Task: estimate the r²SCAN molecular dynamics result for the recoil ejection of Cl from the surface of initially bare monoclinic HfO2(-111), then modified (O replaced by 2 Cl: 0.8 per nm²) (kick along the outward normal to the Cl atom, which has 2 Cl-Hf bonds to the surface and lies 0.20 Å below the highest atom, 1.31 nm² cell at 0 K, one trajectory after a recoil of 6.731 eV) (remark: the fragment may still share charge with the slab where its flight was stopped).
Answer: restoring force on the chlorine atom at t = 8.86 fs 1.98 eV/Å, restoring force on the chlorine atom at t = 18.65 fs 2.07 eV/Å, restoring force on the chlorine atom at t = 27.64 fs 1.72 eV/Å, restoring force on the chlorine atom at t = 39.58 fs 1.29 eV/Å, restoring force on the chlorine atom at t = 52.81 fs 0.97 eV/Å and restoring force on the chlorine atom at t = 64.81 fs 0.72 eV/Å

Q: What does r²SCAN molecular dynamics give for the recoil ejection of Cl from the surface of (OH + H)/Si(100)-(2×1) (one pair per dimer, all OH on one side of the row, then OH → Cl at 3.4 nm⁻²) (kick along the outward normal to the Cl atom, which has 1 Cl-Si bond to the surface and is outermost, 1.18 nm² cell at 0 K, one trajectory after a recoil of 5.035 eV)?
A: The restoring force on the chlorine atom at t = 10.18 fs is 2.63 eV/Å, the restoring force on the chlorine atom at t = 22.53 fs is 2.33 eV/Å, the restoring force on the chlorine atom at t = 37.93 fs is 1.82 eV/Å, the restoring force on the chlorine atom at t = 55.53 fs is 1.07 eV/Å, the restoring force on the chlorine atom at t = 79.73 fs is 0.43 eV/Å and the restoring force on the chlorine atom at t = 108.33 fs is 0.19 eV/Å.

Task: estimate the r²SCAN molecular dynamics result for the recoil ejection of Cl from the surface of Cl-terminated Si₀.₅Ge₀.₅(100)-(2×1) (one Cl per dimer atom) (kick along the outward normal to the Cl atom, which has 1 Cl-Ge bond to the surface and is outermost, 1.22 nm² cell at 0 K, one trajectory after a recoil of 4.012 eV).
Answer: restoring force on the chlorine atom at t = 13.2 fs 2.34 eV/Å, restoring force on the chlorine atom at t = 25.19 fs 1.98 eV/Å, restoring force on the chlorine atom at t = 43.29 fs 1.43 eV/Å, restoring force on the chlorine atom at t = 66.33 fs 0.66 eV/Å and restoring force on the chlorine atom at t = 94.15 fs 0.29 eV/Å

Q: What does r²SCAN molecular dynamics give for the recoil ejection of Cl from the surface of (0001)-oriented ruthenium with 7.9 × 10¹⁴ chlorine atoms/cm² added to its bare surface (kick along the outward normal to the Cl atom, which has 3 Cl-Ru bonds to the surface and is outermost, 0.76 nm² cell at 0 K, one trajectory after a recoil of 3.513 eV)?
A: The restoring force on the chlorine atom at t = 13.79 fs is 1.90 eV/Å, the restoring force on the chlorine atom at t = 26.2 fs is 1.60 eV/Å, the restoring force on the chlorine atom at t = 44.26 fs is 1.11 eV/Å, the restoring force on the chlorine atom at t = 66.78 fs is 0.68 eV/Å and the restoring force on the chlorine atom at t = 88.73 fs is 0.30 eV/Å.